First-principles data

Fd-3m TiW(100) [bcc (100)]/Pnma MgB$_4$(101); r2SCAN+rVV10; shortest nearest-neighbor distance across the interface: 2.29 angstrom; interface dipole potential: 1.25 eV
Fm-3m HfC(100)/Pmn2$_1$ AgCd$_2$GaS$_4$(100), fit 2; r2SCAN+rVV10; shortest nearest-neighbor distance across the interface: 2.11 angstrom; interface dipole potential: -1.17 eV
Pm-3m YZn(100)/R3m InSe(0001), fit 2; r2SCAN+rVV10; shortest nearest-neighbor distance across the interface: 2.75 angstrom; interface dipole potential: -1.86 eV
Im-3m Ta(100)/P4$_2$/nmc ZrO$_2$(001); r2SCAN+rVV10; shortest nearest-neighbor distance across the interface: 1.99 angstrom; interface dipole potential: -0.351 eV
Cmc2$_1$ MoP$_2$(010)/P4$_2$/mnm MgF$_2$(110); r2SCAN+rVV10; shortest nearest-neighbor distance across the interface: 2.75 angstrom; interface dipole potential: -0.137 eV
P-3m1 Ge$_2$Sb$_2$Te$_5$(0001)/P4$_1$2$_1$2 SiO$_2$(001); r2SCAN+rVV10; shortest nearest-neighbor distance across the interface: 2.31 angstrom; interface dipole potential: -2.79 eV
I4$_1$/amd Sn(101)/R-3m RbLuO$_2$(10-14), fit 3; r2SCAN+rVV10; shortest nearest-neighbor distance across the interface: 2.24 angstrom; interface dipole potential: 2.69 eV
P42/mnm IrO2(100) on Pnma YCrO3(001); r2SCAN+rVV10; shortest nearest-neighbor distance across the interface: 1.91 angstrom; interface dipole potential: 1.90 eV